First-principles data

formula	case	method	remark	vertical charge transition level above the VBM of amorphous In₃GaZn₂O₈ (charge +1 → 0) [eV]	ionic relaxation energy in charge state 0 after a vertical transition from charge state +1 [eV]	mass-weighted distortion ΔQ (+1/0) [amu^½ Å]
interstitial O near the a-HfO₂/a-In₃GaZn₂O₈ interface	4.3 Å inside amorphous In₃GaZn₂O₈ from interface 2, 1×In + 2×O bonding in charge state +2, 3×In + 1×Zn in charge state -2	HSE06 hybrid DFT	one site in one model; a metastable level; the glass itself may hold the carrier; its depth differs with its charge; this method missed its lab check; includes rebonding	2.47	2.16	13.6